Simulation summary

We ran rev-vdW-DF2 on the (1 1 0) cubic Ru-Pt-Zn-Al compound RuPtZnAl surface [F$\bar{4}$3m, no. 216] (4.2 Å thin film) and found that its work function is 4.99 eV. We ran r²SCAN on monoclinic hafnium zirconium sulfide Hf$_5$Zr$_3$S$_4$ [Cm, no. 8] and found that its volume is 19.7 Å³/atom. We ran optPBE-vdW on the (1 0 1) tetragonal Ta-Mo compound Ta$_6$Mo surface [I4/mmm, no. 139] (9.6 Å thin film) and found that its work function is 3.94 eV. We ran r²SCAN on substitutional gallium on the aluminum site in tetragonal Mn-Fe-Al compound MnFe$_2$Al [I4/mmm, no. 139] (1 of 8 replaced) (remark: doubtful: the moment doesn't fit the electron count, so bands are partly filled on this k-mesh) and found that its net spin moment of the cell is 18.83 μB and its largest spin moment on one atom is 3.359 μB. When the (1 0 0) tetragonal niobium nickel silicide NbNiSi surface [P4/nmm, no. 129] (5.3 Å thin film) is calculated with LDA (remark: doubtful: it includes the strain energy of another functional's geometry), the surface energy is 3.05 J/m2. When the (110) surface of V3SiC [Cmcm] (11.5 Å film) is calculated with r²SCAN, the mean distance to the nearest neighbour is 2.064 Å, the distance between the film's outermost nuclei is 10.72 Å and the shortest distance between two atoms is 1.907 Å. We ran r²SCAN+SOC on a neutral In vacancy in V3InC2 [P63/mmc] (48-atom cell) and found that its density of states within about 0.4 eV of the Fermi level is 0.613 states/eV per atom. We ran PET-OMat-S+D3(BJ) (machine-learned potential) on I substituting for Se (site 5 of 5) in Hg6SSe5 [P1] (1 in 10) and found that its substitution energy is -0.43 eV. We ran HSEsol on the (001) surface of Rh5In6 [Immm] (20.3 Å film) (remark: doubtful: it includes the strain energy of another functional's geometry) and found that its surface energy is 1.38 J/m2. When orthorhombic barium gallium oxide Ba$_4$GaO [Pmn2$_1$, no. 31] is calculated with PBEsol, the density of states within about 0.4 eV of the Fermi level is 0.934 states/eV per atom. We ran HSE06 on tetragonal Mg-Ni-In compound Mg$_2$NiIn$_8$ [P4/mmm, no. 123] and found that its density of states within about 0.4 eV of the Fermi level is 0.350 states/eV per atom. When rhombohedral titanium hafnium niobium carbide Ti$_2$HfNb$_2$C$_5$ [R3m, no. 160] is calculated with HSE06, the density of states within about 0.4 eV of the Fermi level is 0.203 states/eV per atom.